Simulation summary

r2SCAN+rVV10 gives tetragonal (P42/nmc) HfO2 with Nd on 6.25% of the cation sites and compensating vacancies on 1.56% of the O sites (clamped to the polar phase's (111) plane at 0% biaxial strain, in its own lowest orientation, one quasi-random Hf30Nd2O63 cell) (remark: the tetragonal cell is distorted, and is tetragonal only on average) a mean biaxial stress (tension positive) of 0.0 GPa.
r2SCAN+rVV10 gives wurtzite AlN with O on 6.25% of the anion sites and compensating vacancies on 2.08% of the cation sites ((0001) film at -3% biaxial strain, Al47N45O3 cell) a mean biaxial stress (tension positive) of -15.8 GPa.